DFT results

Calculations on IrCp(CO)₂-based thermal ALD of Ir on the Ir(211) substrate with HCOOH as the reactant gas (doses: 10 Pa for 2 s then 100 Pa for 10 s, with 5 s purges) with a mean-field microkinetic model on rev-vdW-DF2 (worse than guessing on published processes) (remark: this model missed its lab check; every site acts as a step edge in the model; the precursor already loosens a ligand as it lands; the model has no sink for the precursor's carbon, so any that stays limits growth; self-limited growth, with solid C favoured; the cycles swing, perhaps falsely, and their mean is taken) yield a net Ir growth per cycle (400 °C) of 0.28 atoms/nm².